{"formula": "MnSe2 (manganese diselenide)", "sg": "Pa-3", "case": "neutral point defect Vac_Mn, 24-atom supercell", "xc": "DFT (PBEsol)", "density of states within about 0.4 eV of the Fermi level [states/eV per atom]": 0.666, "spin polarisation near the Fermi level [%]": -77.88, "net spin moment of the cell [μB]": 9.116, "largest spin moment on one atom [μB]": 1.414}
{"formula": "ordered Ga0.5In0.5Sb", "sg": "P3m1", "case": "neutral point defect Vac_In, 36-atom supercell", "xc": "DFT-LDA", "density of states within about 0.4 eV of the Fermi level [states/eV per atom]": 0.222}
{"formula": "intermetallic SrZn13", "sg": "Fm-3c", "xc": "DFT (PBEsol)", "density of states within about 0.4 eV of the Fermi level [states/eV per atom]": 0.158}
{"formula": "La", "sg": "I4/mmm", "xc": "DFT (PBE)", "density of states within about 0.4 eV of the Fermi level [states/eV per atom]": 1.544}
{"formula": "ordered Sn0.5Ge0.5", "sg": "Pmma", "case": "point defect In_Sn, 6.25% In-doped", "xc": "DFT-LDA", "density of states within about 0.4 eV of the Fermi level [states/eV per atom]": 0.132}
{"formula": "intermetallic Ir2RuFe6Ni3", "sg": "Cmmm", "xc": "r2SCAN meta-GGA", "remark": "doubtful: the average over energy may be far from the value at the Fermi level itself, and can even change the other way", "density of states within about 0.4 eV of the Fermi level [states/eV per atom]": 0.841, "spin polarisation near the Fermi level [%]": -47.81}
{"formula": "cesium rubidium silver fluoride Cs2RbAgF6", "sg": "Fm-3m", "case": "neutral point defect Vac_Ag, 40-atom supercell", "xc": "DFT (PBE)", "remark": "doubtful: the average over energy may be far from the value at the Fermi level itself, and can even change the other way", "density of states within about 0.4 eV of the Fermi level [states/eV per atom]": 0.746}
{"formula": "ordered Ti3In0.5Al0.5C", "sg": "P4/mmm", "case": "neutral point defect Vac_Ti (site 3 of 3), 30-atom supercell", "xc": "r2SCAN meta-GGA", "remark": "doubtful: the average over energy may be far from the value at the Fermi level itself, and can even change the other way", "density of states within about 0.4 eV of the Fermi level [states/eV per atom]": 0.611}
{"formula": "Ti2BiAlO6", "sg": "R3", "xc": "DFT (PBE)", "density of states within about 0.4 eV of the Fermi level [states/eV per atom]": 0.440, "spin polarisation near the Fermi level [%]": 45.62, "largest spin moment on one atom [μB]": 0.688}
{"formula": "Ti2HfCN2", "sg": "P3m1", "case": "neutral point defect Vac_Hf, 24-atom supercell", "xc": "PW91", "density of states within about 0.4 eV of the Fermi level [states/eV per atom]": 0.262}
{"formula": "intermetallic Mg3Zr3Tl2", "sg": "Amm2", "case": "point defect Nb_Zr (site 1 of 2), 8.33% Nb-doped", "xc": "DFT (PBE)", "density of states within about 0.4 eV of the Fermi level [states/eV per atom]": 0.675}
{"formula": "WSiC2", "sg": "P63mc", "case": "point defect Ga_Si, 1 in every 8 substituted", "xc": "r2SCAN meta-GGA", "density of states within about 0.4 eV of the Fermi level [states/eV per atom]": 0.347}
{"formula": "AuCu3-type YIn3", "sg": "Pm-3m", "case": "neutral Y vacancy, 32-atom cell", "xc": "r2SCAN meta-GGA", "remark": "doubtful", "density of states within about 0.4 eV of the Fermi level [states/eV per atom]": 0.420}
{"formula": "WC-type molybdenum monocarbide", "case": "neutral point defect C_i, 36-atom supercell", "xc": "DFT-LDA", "density of states within about 0.4 eV of the Fermi level [states/eV per atom]": 0.213}
{"formula": "antiperovskite Mn3AlN", "sg": "Pm-3m", "xc": "DFT (PBE)", "density of states within about 0.4 eV of the Fermi level [states/eV per atom]": 0.727, "spin polarisation near the Fermi level [%]": -21.53, "largest spin moment on one atom [μB]": 0.880}
{"formula": "Ga8P5N3", "sg": "I4/mmm", "xc": "DFT (PBE)", "density of states within about 0.4 eV of the Fermi level [states/eV per atom]": 0.392}
{"formula": "intermetallic NbRuCuAl", "sg": "Pmmm", "case": "neutral point defect Cu_Nb, 32-atom supercell", "xc": "DFT (PBEsol)", "density of states within about 0.4 eV of the Fermi level [states/eV per atom]": 0.513}
{"formula": "tantalum tungsten nitride TaWN2", "sg": "Pmm2", "case": "point defect O_N (site 2 of 6), 16.7% O-doped", "xc": "DFT (PBE)", "density of states within about 0.4 eV of the Fermi level [states/eV per atom]": 0.453}
{"formula": "LaFe4P12", "sg": "Im-3", "xc": "SCAN", "density of states within about 0.4 eV of the Fermi level [states/eV per atom]": 0.284}
{"formula": "CoCuSi4", "sg": "R-3m", "case": "Fe substituting for Co, 1 in 4", "xc": "DFT-LDA", "density of states within about 0.4 eV of the Fermi level [states/eV per atom]": 0.294}
{"formula": "TiSi", "sg": "Cmmm", "case": "neutral Ti vacancy, 32-atom cell", "xc": "DFT-LDA", "density of states within about 0.4 eV of the Fermi level [states/eV per atom]": 0.633}
{"formula": "AlB2-type TaB2", "sg": "P6/mmm", "case": "neutral H interstitial, 24-atom cell", "xc": "DFT (PBE)", "density of states within about 0.4 eV of the Fermi level [states/eV per atom]": 0.311}
{"formula": "hafnium cobalt germanide Hf4Co7Ge6", "sg": "Im-3m", "case": "point defect Nb_Hf, 25% Nb-doped", "xc": "rev-vdW-DF2", "density of states within about 0.4 eV of the Fermi level [states/eV per atom]": 0.634, "spin polarisation near the Fermi level [%]": 4.53, "net spin moment of the cell [μB]": 0.744, "largest spin moment on one atom [μB]": 0.151}
{"formula": "FeCo4Ni3", "sg": "P3m1", "case": "Ga substituting for Co (next to 6 Co, 3 Fe and 3 Ni), 25% Ga", "xc": "DFT (PBEsol)", "density of states within about 0.4 eV of the Fermi level [states/eV per atom]": 1.131, "spin polarisation near the Fermi level [%]": -48.67, "net spin moment of the cell [μB]": 8.45, "largest spin moment on one atom [μB]": 1.961}